Computed values

According to LC-ωPBE-D3(BJ)/SMD//B3LYP-D4 with no outer waters and a literature proton hydration energy, [Ni(HO2)(H2O)5]²⁺(aq) + e⁻ ⇌ [Ni(HO2)(H2O)5]⁺(aq) (ligand, in any protonation state: peroxide) (remark: the same calculation in ωB97M-V/SMD missed its lab check; the method's mean absolute error on like measurements is 0.44 V; a ligand is largely a radical, so the oxidation state is only formal) has a standard electrode potential relative to the standard hydrogen electrode (SHE) of 0.89 V.

At the LC-ωPBE-D3(BJ)/SMD//B3LYP-D4 with no outer waters level, the aqueous half-reaction [TiF2(OH)3(H2O)]⁻ + H⁺ + e⁻ ⇌ [TiF2(OH)2(H2O)2]⁻ (remark: the same calculation in ωB97M-V/SMD missed its lab check; the method's mean absolute error on like measurements is 0.44 V) shows a standard electrode potential relative to the standard hydrogen electrode (SHE) of -0.28 V.

According to PBE0-D3(BJ)/SMD//B3LYP-D4 with 12 explicit outer waters, the aqueous half-reaction [Ru(NH3)5(H2O)2]⁴⁺ + e⁻ ⇌ [Ru(NH3)5(H2O)]³⁺ + H2O (remark: the method's mean absolute error on like measurements is 0.19 V) has a standard electrode potential relative to the standard hydrogen electrode (SHE) of 2.00 V.

At the ωB97M-V/SMD//B3LYP-D4 with no outer waters level, the aqueous half-reaction [WO2Cl2(OH)(H2O)]⁻ + H⁺ + e⁻ → [WOCl2(OH)2(H2O)]⁻ (remark: this method missed its lab check; the method's mean absolute error on like measurements is 0.49 V) shows a standard electrode potential relative to the standard hydrogen electrode (SHE) of -0.09 V.

At the r2SCAN-D4/SMD//B3LYP-D4 with 12 explicit outer waters level, the aqueous half-reaction [WOF4(H2O)]⁻ + H⁺ + e⁻ ⇌ [WF4(OH)(H2O)]⁻ (remark: the method's mean absolute error on like measurements is 0.30 V) shows a standard electrode potential relative to the standard hydrogen electrode (SHE) of -0.93 V.